Simulation summary

| Formula | Symmetry | System | Method | Remark | Result |
|---|---|---|---|---|---|
| orthorhombic Co-Pt-Ni compound Co4Pt3Ni | Immm | (010) surface plane, 3.7 Å slab | HISS | - | net moment 1.39 μB/atom |
| tetragonal Sr-Mg-Pd-Ga compound SrMgPd2Ga | I-4m2 | (100) surface plane, 8.4 Å slab | LDA | - | work function 3.80 eV |
| rhombohedral tristrontium dibismuthide (Sr3Bi2) | R-3c | Sb incorporated on the Bi sublattice, on 1 of 12 sublattice sites | r2SCAN | - | lattice constant a 8.553 Å; lattice constant c 21.88 Å; mean distance from the doped site to its 6 nearest neighbours 3.325 Å; change in volume per atom -0.378 % |
| triclinic Ca-Au-Sn compound Ca3Au8Sn3 | P-1 | neutral Ca vacancy (next to 12 Au and 4 Sn), 28-atom host supercell, chemical potentials taken from the elemental phases | HSE06 | doubtful: it includes the strain energy of another functional's geometry | defect formation energy 2.97 eV |
| monoclinic PbGeSi7C | Pm | - | HSE06 | - | calculated band gap 0.00 eV |
| Hf2Se3 | Cc | P substituting for Se (site 3 of 6), 1 in 24 | PET-OMat-S (machine-learned potential) | - | substitution energy 0.20 eV |
| trigonal TiSn4Se10 (titanium tin selenide) | P-3m1 | neutral Se vacancy (site 5 of 5), 45-atom host supercell | HSE06+D3(BJ) | - | calculated widest gap near the Fermi level 0.766 eV; calculated gap between filled and empty levels 0.766 eV |
| TaWS2Se2 | - | As incorporated on the Se sublattice (next to 1 Ta and 2 W) in a sheet, on 1 of 12 sublattice sites | r2SCAN | doubtful | work function 5.83 eV |
| rhombohedral Sc-Pt-Ga compound Sc4Pt3Ga | R-3m | Si incorporated on the Ga sublattice, on 1 of 4 sublattice sites | BEEF-vdW | - | density of states within about 0.4 eV of the Fermi level 0.657 states/eV per atom |
| stannite Ag2CdGeSe4 | - | - | PET-OMAD-S (machine-learned potential) | - | volume 25.7 Å³/atom |
| ScBiFe2O6 | R3 | Co substituting for Fe (site 2 of 2), 12.5% Co | r2SCAN | - | lattice constant a 5.373 Å; lattice constant c 13.92 Å; mean distance from the doped site to its 6 nearest neighbours 1.968 Å; change in volume per atom -1.628 % |
| ScPt5Zn4 | P4/mmm | (110) surface, 4.1 Å film | vdW-DF-C09 | doubtful: it includes the strain energy of another functional's geometry | surface energy 2.09 J/m2 |
| trigonal SrMg5P4 (strontium magnesium phosphide) | P-3m1 | (11-20) surface plane, 8.4 Å slab | HISS | - | ionization energy 4.89 eV |
| monoclinic ordered HfSe0.5Te1.5 | Pm | 2D sheet, 2-layer | r2SCAN+D3(BJ) | - | mean distance to the nearest neighbour 2.775 Å; height between the outermost atoms 10.27 Å; mean spacing of the layers 6.711 Å |
| triclinic Ga3Al5P4As4 | P1 | Si incorporated on the Ga sublattice (site 3 of 3), on 1 of 6 sublattice sites | r2SCAN | - | lattice constant a 3.968 Å; lattice constant b 8.725 Å; lattice constant c 10.37 Å; mean distance from the doped site to its 4 nearest neighbours 2.340 Å; change in volume per atom -0.658 % |
| monoclinic Ge2SnCl7F | Cm | - | vdW-DF3-opt1 | doubtful: it includes the strain energy of another functional's geometry | energy of mixing from Ge2SnF8 and Ge2SnCl8 in the C2/m structure 12.68 meV/atom |
| rhombohedral InBi2Te4 (indium bismuth telluride) | R-3m | 2D sheet, 1 monolayer | r2SCAN+D3(BJ) | - | density of states within about 0.2 eV of the Fermi level 0.474 states/eV per atom |
| monoclinic Co6Ga2Al4ZnIn | C2/m | - | vdW-DF2 | - | calculated band gap 0.00 eV |
| WMoS2Te2 | P2/m | sheet, 1 layer | SCAN+rVV10 | doubtful: it includes the strain energy of another functional's geometry | energy of formation -0.42 eV/atom |
| tetragonal Pd-Sn-Bi compound Pd9Sn2Bi | P4/mmm | - | MS2 | doubtful: it includes the strain energy of another functional's geometry | energy of formation -0.47 eV/atom |
| tetragonal LaRhPdSi2 (lanthanum rhodium palladium silicide) | I-4m2 | - | HSE06 | - | calculated band gap 0.00 eV |
| V2GaC MAX phase | - | Fe incorporated on the vanadium sublattice, on 1 of 16 sublattice sites | r2SCAN | - | substitution energy 1.67 eV |
| ScTe | P4/nmm | (110) surface, 14.1 Å film | r2SCAN+SOC | - | density of states within about 0.2 eV of the Fermi level 0.577 states/eV per atom |
| C15 HfMo2 | - | - | HSE06 | - | density of states within about 0.4 eV of the Fermi level 0.417 states/eV per atom |